{"compound": "Pt2Bi2Te", "space_group": "P21/m", "method": "r²SCAN+rVV10", "calculated band gap [eV]": 0.0}
{"compound": "Ag1 Ir1 La2 Mg4", "space_group": "Amm2", "method": "r2SCAN", "calculated band gap [eV]": 0.0}
{"compound": "Cd1 Cs4 P2", "space_group": "R3̄m", "method": "HSE06", "calculated band gap [eV]": 1.4}
{"compound": "Co4 Ga5 Pd1", "space_group": "P4/mmm", "method": "r2SCAN", "calculated band gap [eV]": 0.0}
{"compound": "C₁₂H₂₂CdN₄O₁₄", "space_group": "P1̄", "method": "HSE06", "calculated band gap [eV]": 4.4}
{"compound": "PbSnH2Cl8", "space_group": "C2/m", "method": "HSE06", "calculated band gap [eV]": 4.0}
{"compound": "Fe5Al3", "space_group": "Cmmm", "method": "r2SCAN", "calculated band gap [eV]": 0.0}
{"compound": "Cu3 Ni1", "space_group": "R3̄m", "measured": "Cu0.75Ni0.25 (alloy, Fm-3m): band gap = 0 eV (metallic, no gap)", "method": "r2SCAN", "calculated band gap [eV]": 0.0}
{"compound": "Ho1 K3 Nd2 O6", "space_group": "C2/m", "method": "HSE06", "remark": "4f levels left out", "calculated band gap [eV]": 5.2}
{"compound": "C₁₂H₁₆N₂O₁₂", "space_group": "P1̄", "method": "HSE06", "calculated band gap [eV]": 4.5}
{"compound": "Ag1 Cu1 F6 K2", "space_group": "Fm3̄m", "method": "r2SCAN", "calculated band gap [eV]": 0.4}
{"compound": "Ir2 O9 Pd1 Sr4", "space_group": "P1", "method": "HSE06", "calculated band gap [eV]": 1.6}
{"compound": "scandium sesquiselenide", "space_group": "R3̄m", "measured": "Sc2Se3 (Fddd): band gap = 2.13 eV", "method": "HSE06", "calculated band gap [eV]": 2.0}
{"compound": "Ag1 Cu1 Mg1 Sc1", "space_group": "F4̄3m", "method": "r2SCAN", "calculated band gap [eV]": 0.0}
{"compound": "Al2 Mg1 Se3 Te1", "space_group": "P1", "method": "HSE06", "calculated band gap [eV]": 3.2}
{"compound": "Br6 Ge1 In1 Sc1", "space_group": "P312", "method": "r²SCAN+rVV10", "calculated band gap [eV]": 2.3}